DFT results

Q: What does DFT-HSE06 give for an interstitial O2 molecule in amorphous In-Ga-Zn oxide (In:Ga:Zn = 5:1:3) (at a site beside a void where it rests at charge 0 as a triplet O2 molecule, with O bonded to Zn at 2.40 Å, In at 2.62 Å, and O bonded to no metal, Fermi level at the conduction band minimum, against O2 gas) (remark: a learned potential made the glass; not checked against measurements, and a related check on crystals missed; without dispersion; one site in one model)?
A: The E_f (q = 0) is 1.56 eV, the E_f (q = -1) is 1.07 eV and the E_f (q = -2) is 0.66 eV.